Computed values

When the Al⁻ + OH channel in DEA to Al(OH) in the gas phase is calculated with B2GP-PLYP-D3(BJ)//ωB97X-D3(BJ) (remark: not checked against measurements), the Eth (thermochemical, 0 K) is 5.28 eV.
We ran PBE0-D3(BJ)//ωB97X-D3(BJ) on dissociative electron attachment to gas-phase Ru(O)H yielding O⁻ and RuH (remark: not checked against measurements) and found that its Eth (thermochemical, 0 K) is 3.42 eV.
We ran r2SCAN-D4//ωB97X-D3(BJ) on electron-impact cracking of MnF₄ gas to MnF₃⁺ + F + 2e⁻ (remark: not checked against measurements) and found that its Eth (thermochemical, 0 K) is 14.23 eV.
When electron-impact ion-pair formation from gas-phase HC₃N giving H⁺ and NCCC⁻ (parent molecule: cyanoacetylene) is calculated with PBE0-D3(BJ)//ωB97X-D3(BJ) (remark: not checked against measurements), the Eth (thermochemical, 0 K) is 15.04 eV.
We ran B2GP-PLYP-D3(BJ)//ωB97X-D3(BJ) on the electron-induced heterolysis TaF₂(NH₂) → TaF₂⁺ + NH₂⁻ in the gas phase (remark: not checked against measurements) and found that its Eth (thermochemical, 0 K) is 11.96 eV.
When the gas-phase dissociative ionization e⁻ + SiMe2(iBu) → SiMe(iBu) + CH3⁺ + 2 e⁻ is calculated with r2SCAN-D4//ωB97X-D3(BJ) (remark: not checked against measurements), the Eth (thermochemical, 0 K) is 12.93 eV.
We ran B2GP-PLYP-D3(BJ)//ωB97X-D3(BJ) on the gas-phase ion-pair formation e⁻ + BCl2(AsH3) → BCl(AsH3)⁺ + Cl⁻ + e⁻ (remark: not checked against measurements) and found that its Eth (thermochemical, 0 K) is 7.51 eV.
We ran PBE0-D3(BJ)//ωB97X-D3(BJ) on the gas-phase dissociative ionization e⁻ + PH2(OMe) → PH2⁺ + OCH3 + 2 e⁻ (remark: not checked against measurements) and found that its Eth (thermochemical, 0 K) is 13.16 eV.
When the electron-impact fragmentation of BBr₂ gas into the cation BBr⁺ and the atomic anion Br⁻ is calculated with B2GP-PLYP-D3(BJ)//ωB97X-D3(BJ) (remark: not checked against measurements), the Eth (thermochemical, 0 K) is 9.10 eV.
When electron-impact cracking of H₂NCH₂CH₂NH₂ gas to NH₂CHCH₂NH₂⁺ + H + 2e⁻ (parent molecule: ethylenediamine) is calculated with ωB97M-V//ωB97X-D3(BJ), the Eth (thermochemical, 0 K) is 9.18 eV.
When the gas-phase dissociative ionization e⁻ + PhNMe2 → C8H10N⁺ (SMILES [CH2]N(C)c1ccccc1) + H + 2 e⁻ (parent molecule: N,N-dimethylaniline) is calculated with PBE0-D3(BJ)//ωB97X-D3(BJ), the Eth (thermochemical, 0 K) is 9.40 eV.
We ran CCSD(T)//ωB97X-D3(BJ) on the gas-phase dissociative electron attachment e⁻ + Si(NH2)(NMe2) → Si(NMe2) + NH2⁻ (remark: not checked against measurements) and found that its Eth (thermochemical, 0 K) is 3.46 eV.